With PET-OMat-S (machine-learned potential), we obtain for In$_2$Bi (Fd$\bar{3}$m, cubic) a formation energy of 0.14 eV/atom.